With r2SCAN, we obtain for FeRhCaAsP (Imm2, no. 44) a lattice constant a of 3.889 Å, a lattice constant b of 3.932 Å, a lattice constant c of 10.97 Å, a density of 6.035 g/cm³, a mean distance to the nearest neighbour of 2.454 Å and a shortest distance from As to its first shell of neighbours of 2.388 Å.